tetragonal LaZn₂Ga₄ intermetallic in P-4m2, (112) surface plane by PBEsol -> work function 3.63 eV
orthorhombic iron aluminum silicide (Fe₃Al₂Si₄) in Cmcm, (113) surface plane, no spin by r2SCAN -> work function 4.57 eV